DFT results

- amorphous In-Ga-Zn oxide (In:Ga:Zn = 2:3:1), In atom (neighbours O at 2.11, 2.23, 2.23, 2.26, 2.29 and 2.33 Å; nearest metal Zn at 3.18 Å; 4.82 Å from the defect) at an O vacancy (charge +1; the missing O was bonded to 2 In and 2 Ga; nearest metals Ga at 1.9 Å, In at 2.0 Å, In at 2.6 Å, Ga at 2.7 Å and Zn at 3.0 Å): LAK on r2SCAN geometries (remark: a learned potential made the glass; this form is never the stable one in HSE06) net s spin on the atom (in its PAW sphere) 0.001 electrons, net p spin on the atom (in its PAW sphere) 0.000 electrons, net d spin on the atom (in its PAW sphere) 0.000 electrons
- amorphous InGaZnO<sub>4</sub> (a-InGaZnO<sub>4</sub>), Zn atom (neighbours O at 1.95, 1.97, 2.11 and 2.14 Å; nearest metal Zn at 2.74 Å; 2.6 Å from the defect) at an O vacancy (charge +1; the missing O was bonded to 1 Ga and 2 Zn; nearest metals Zn at 1.8 Å, Zn at 2.6 Å, Ga at 3.5 Å, Zn at 3.6 Å and Zn at 3.6 Å): r2SCAN meta-GGA (remark: a learned potential made the glass; it may ionize in a larger cell; this form is never the stable one in HSE06) net s spin on the atom (in its PAW sphere) 0.018 electrons, net p spin on the atom (in its PAW sphere) 0.023 electrons, net d spin on the atom (in its PAW sphere) 0.022 electrons
- amorphous In-Ga-Zn-O (In:Ga:Zn = 1:3:2), Ga atom (neighbours O at 1.81, 1.86 and 1.87 Å; H at 1.69 Å; nearest metal Ga at 2.84 Å; 1.69 Å from the defect) at an O vacancy holding one H (charge 0; as H on metal; the missing O was bonded to 2 Ga and 1 Zn; nearest metals Ga at 1.7 Å, Ga at 1.8 Å, Zn at 2.0 Å, Ga at 3.5 Å and Zn at 3.6 Å): HSE06 on r2SCAN geometries (remark: a learned potential made the glass; this form is never the stable one in HSE06) net s spin on the atom (in its PAW sphere) -0.004 electrons, net p spin on the atom (in its PAW sphere) 0.007 electrons, net d spin on the atom (in its PAW sphere) 0.017 electrons
- amorphous In-Ga-Zn-O (In:Ga:Zn = 1:1:2), Ga atom (neighbours O at 1.82, 1.85 and 1.86 Å; nearest metal Ga at 3.04 Å; 1.89 Å from the defect) with the most spin in its sphere at an O vacancy holding one H (charge 0; as H on metal; the missing O was bonded to 2 Ga and 1 Zn; nearest metals Ga at 1.9 Å, Zn at 2.5 Å, Ga at 2.7 Å, Zn at 3.1 Å and Zn at 3.2 Å): r2SCAN meta-GGA (remark: a learned potential made the glass; this form is never the stable one in HSE06) net s spin on the atom (in its PAW sphere) 0.108 electrons, net p spin on the atom (in its PAW sphere) 0.115 electrons, net d spin on the atom (in its PAW sphere) 0.004 electrons